* amorphous-phase InGaZnO4, O atom (bonded to 3 In, 1 Ga and 1 Zn; 2.63 Å from the defect) at interstitial H (charge -1; as H on metal; nearest metals Zn at 1.7 Å, In at 1.9 Å, Zn at 2.4 Å, In at 3.1 Å and Ga at 3.5 Å): HSE06 on r2SCAN geometries (remark: such values missed their lab check; a learned potential made the glass; usually not the lowest form at this charge) quadrupole coupling C_Q of ¹⁷O -1.28 MHz
* amorphous indium gallium zinc oxide with an atomic ratio of In:Ga:Zn = 4:1:1, O atom (bonded to 3 In and 1 Ga at 1.96 to 2.27 Å), quenched, defect-free, sample ID 3: LAK on r2SCAN geometries (remark: such values missed their lab check; a learned potential made the glass) quadrupole coupling C_Q of ¹⁷O 1.90 MHz